Simulation summary

MACE-MPA-0+D3(BJ) (machine-learned potential) run on orthorhombic Cs₂Sn₂Br₃I₃ (Pmmm, No. 47), biaxial ε_∥ = +0.75%, (001) plane finished: cell volume per atom = 43.8 Å³/atom
CHGNet 0.3.0 (machine-learned potential) run on Pb2ZrTiO6 (P4mm), -3.6% biaxial strain in the (100) plane finished: E_strained − E_unstrained = 15.83 meV atom⁻¹, ⟨σ_∥⟩ (tension positive) = -4.904 GPa
PBEsol run on ZrPtS4, sheet, +2% uniaxial strain in its plane, at right angles to a shortest lattice vector finished: a-axis lattice constant = 3.578 angstrom, cell parameter along the b axis = 5.932 angstrom, mean nearest-neighbour (NN) spacing = 2.434 angstrom, geometric thickness (center to center of the outermost atoms) = 2.961 angstrom, shortest Zr–neighbor distance in the first coordination shell = 2.548 angstrom, longest Zr bond length in the first coordination shell = 2.567 angstrom
r²SCAN run on GeSi9C2 (P3m1) finished: density of states within about 0.4 eV of the Fermi energy = 0.072 states/eV per atom